## Ga₄PAsSb₂ (Cm)
PET-OMat-S (machine-learned potential) results
volume: 26.1 Å³/atom

## vanadium disulfide (VS₂), two-dimensional crystal
PBE+D3(BJ) results
energy of formation: -0.89 eV/atom

## Fe4CoCuNi2 (P4/mmm), 2 + 2 superlattice
PBEsol results
remark: doubtful: it includes the strain energy of another functional's geometry
energy of formation: 0.04 eV/atom

## W3Re (P2/m)
PET-OMAD-S (machine-learned potential) results
energy of formation: 0.04 eV/atom

## intermetallic CoIrAl₂ (P4/mmm)
PBEsol results
remark: doubtful
largest spin moment on one atom: 0.157 μB

## Li2SrTa2O7 (I4/mmm)
LDA results
remark: doubtful: it includes the strain energy of another functional's geometry
energy of formation: -3.13 eV/atom

## HfSnH₄ (hafnium tin hydride) (R3̄m)
r2SCAN+SOC results
density of states within about 0.4 eV of the Fermi level: 0.225 states/eV per atom

## tungsten disulphide (WS₂), two-dimensional crystal, bilayer, one layer rotated by 180°, S directly above S
LDA results
ionization energy: 5.79 eV

## InTe, sheet
HSE06 results
computed smallest direct gap: 2.268 eV

## HgGeSe2, sheet, two layers, parallel, Se over Se
rev-vdW-DF2 results
lattice constant a: 4.137 Å
mean distance to the nearest neighbour: 2.624 Å
height between the outermost atoms: 13.22 Å
spacing of the two layers' centres: 8.374 Å

## intermetallic Ag₂CoSn (Pm)
LDA results
computed band gap: 0.00 eV

## Ga₆As₄BiSb (Pmn2₁), 2/2 SL
MACE-MPA-0 (machine-learned potential) results
volume: 26.2 Å³/atom

## intermetallic Ba₂AgAuBi₂ (P6̄m2), 1/1 SL
RPBE results
computed band gap: 0.00 eV

## TiWAl2Co2 (P-4m2), 2 + 2 superlattice
EAM (force field) results
volume: 14.6 Å³/atom

## Bi₂Te₂S, two-dimensional crystal, bilayer, parallel stacking, Te over Te
r2SCAN+D3(BJ) results
ionization energy: 5.51 eV

## intermetallic Ba₃SrBi₂ (Immm)
r2SCAN results
remark: doubtful: it includes the strain energy of another functional's geometry
energy of formation: -0.96 eV/atom